Compound; Space group; System; Functional; Remark; Result
five-coordinate site of α-AlF3(01-12); -; reaction Al* + 3 F* + DME(g) → Al vacancy + AlF3(DME)(g) (DME = 1,2-dimethoxyethane) at a top Al atom (originally bonded to 5 F), 1.92 nm² surface cell; HSE06-D3(BJ)//r2SCAN+rVV10; not checked against measurements; overall reaction energy, normalised to the number of atoms removed 3.66 eV
germanium dangling bond with three silicon neighbors near the interface between SiO2 and relaxed Si0.75Ge0.25(001); -; 0.5 Å into the Si0.75Ge0.25 from interface 2, total charge 0, reaction: Ge• + HF → Ge-F + H; r2SCAN+rVV10; "one path at one site in one model; not checked against measurements"; "initial-state energy relative to the isolated neutral dangling bond and gas-phase HF -0.40 eV; ΔE_TS vs. DB⁰ + HF(g) 1.51 eV; energy change from the isolated neutral dangling bond and gaseous HF to the final state 1.14 eV; ΔE_rxn (separated reactants → separated products) 1.26 eV"
O diffusion along the Σ11 (113)[1-10] symmetric tilt grain boundary in bcc Mo; -; -; RPBE; "the same calculation in r2SCAN missed its lab check; the path in the bulk is nearly flat, and its top is unsure"; "activation energy in the easiest direction minus the bulk value 0.47 eV; Q_gb,min − Q_bulk + E_seg -1.79 eV"
Si2Cl6(ads) → SiCl2SiCl3(ads) + Cl(ads) over Cl-precovered (6.8 per nm²) Co/Si-terminated CoSi(100); -; surface cell area 1.17 nm²; rev-vdW-DF2; this method missed its lab check on clean surfaces' barriers; "activation energy (E_a) relative to the adsorbed reactant state 2.26 eV; TS energy vs. gas-phase reactant 1.79 eV"
RuTi intermetallic; Pm-3m; (110) surface plane, 17.3 Å slab model cleaved across an interlayer gap of 2.17 Å, relaxed with (1×1) periodicity, each face ending in Ru and Ti atoms; DFT-r2SCAN; -; electron work function 4.54 eV
Ga-Zn-O in the amorphous phase (Ga:Zn at. ratio 5:1); -; "O atom (bonded to 2 Ga and 1 Zn; 3.38 Å from the defect) at an O vacancy with one H 2.1 Å away (charge -1; as H on metal; the missing O was bonded to 3 Ga; the metals nearest to the vacant site are Ga at 1.5 Å, Ga at 1.7 Å, Ga at 2.5 Å, Ga at 3.5 Å and Zn at 3.5 Å)"; HSE06 on r2SCAN geometries; "such values missed their lab check; a learned potential made the glass; metals trap two of the electrons"; ¹⁷O quadrupole coupling constant (C_Q) 5.61 MHz
lutetium-doped Hf0.5Zr0.5O2 in the polar Pca2_1 phase, Lu on 6.25% of cation sites with compensating V_O on 1.56% of O sites; -; biaxially strained (+2%) (001) film, single Hf15Zr15Lu2O63 SQS, coherent polarization reversal by exchange of the polar and nonpolar spacer layers; r2SCAN+rVV10; "not checked against measurements; the path passes a structure below both polar states"; ferroelectric switching barrier 17.2 meV per formula unit
shorted metal-ferroelectric-metal structure of Pca2_1 Hf0.5Zr0.5O2(111) with Ru(0001) as top and bottom electrodes; -; 6 cation planes thick, ordered alloy, hcp Ru strained to fit the film, abrupt single-domain model, polarization counted from cubic fluorite, with V in place of all the outermost cations and 1/2 O added for each outermost cation at its top interface, polarized away from the top interface; LDA on r2SCAN+rVV10 geometries; "not checked against measurements; sensitive to spin"; out-of-plane internal field E_int in the film (positive if parallel to the polarization) -0.3 MV/cm
bare TiN(100) surface; -; "C atom (in C11H10Co2O5; bonded to O and Co; one of 4 alike) of the adsorbed product of the step CCTBA → CO* + C11H10Co2O5* (CCTBA dissociates at its Co-C bond), surface concentration Γ = 0.86 nm⁻²"; r2SCAN ΔSCF on r2SCAN+rVV10 geometries; "its lab check passed, but had no case like this; the product may have lower forms"; C 1s BE (vs. E_F, one-point calibration to experiment) 286.09 eV
a-InGaZnO4 surface at a coverage of 6.9 OH/nm²; -; "band of the scissor of SiH2 bonded to two O (mixed with the bend of OH bonded to Ga and In; one mode per cell) at the reacting site after the step O-SiH2(NEt2)* + H2O → O-SiH2(OH)* + HNEt2 (earlier: SiH2(NEt2)2 binds at O-H and loses NEt2 as HNEt2), cell area 1.2 nm²"; rev-vdW-DF2; "such values missed their lab check in r2SCAN+rVV10; one small patch, and a learned potential made the glass; the product may have lower forms"; harmonic normal-mode frequency 996 cm-1
reaction Rh(hfac)(CO)2* → Rh(hfac)(CO)* + CO* on Rh(111) precovered with 5.7 CO per nm²; -; 1.57 nm² cell, hfac: hexafluoroacetylacetonate; harmonic transition-state theory on r2SCAN+rVV10//rev-vdW-DF2; "the same calculation in rev-vdW-DF2 missed its lab check on clean surfaces' barriers; the slab's lower magnetic state isn't used; may be too fast, as any rise to the separated fragments isn't counted"; "log10(k_f/s⁻¹) at 200 °C 9.3; log10(k_f/s⁻¹) at 300 °C 10.0; log10(k_f/s⁻¹) at 400 °C 10.5; common logarithm of the reaction probability per surface collision from the gas phase at 300 °C, layer blocking not included 0.0"
the second intermediate in the aqueous cleavage of the Al-N bond of Al(OH)F(H2O)-NHAl(OH)2(H2O) (a cluster model of AlN) by HF2⁻; -; "3 further explicit waters, etchant at 1 mol/L, a path on which the metal first binds the new group; at this point: with the bond whole and a new group other than water on the metal"; B3LYP-D4/C-PCM; -; length of the Al–N bond to the leaving group 2.025 Å